Calculated properties

We ran r2SCAN+rVV10 on (C2H5N4)(NO3) (Cc) and found that its E_form is -0.2 eV per atom.